First-principles data

Formula	Case	Method	Remark	Minimum segregation energy over all sites, relative to a substitutional site in bulk Rh (negative if bound) [eV]
Co segregated at the Σ3 (111)[1-10] symmetric tilt grain boundary in fcc Rh	one solute per 0.75 nm² of boundary area	DFT (r2SCAN)	this method missed its lab check	-0.06
Mn at the coincidence interface of Rh(111) with β-Si3N4(0001)	one solute atom per 1.56 nm², matched at 25:3 surface cells, rotated by 30°, Si3N4 strained by 2% and 2%	DFT (r2SCAN)	not checked against measurements; an idealized interface, with no sites tried inside the Si3N4	-0.41